Fe2P2O7·2H2O (P2_1/c, #14) | r²SCAN+U | elastic constant (C44): 43.6 GPa | elastic constant (C55): 27.3 GPa | elastic constant (C66): 26.0 GPa | elastic constant (C15): -6.9 GPa | elastic constant (C25): -9.2 GPa | elastic constant (C35): -3.6 GPa
Pd4Pt3Sn (C2/m) | r2SCAN | elastic constant (C11): 284 GPa | elastic constant (C12): 182 GPa | elastic constant (C13): 151 GPa | elastic constant (C22): 251 GPa | elastic constant (C23): 187 GPa | elastic constant (C33): 286 GPa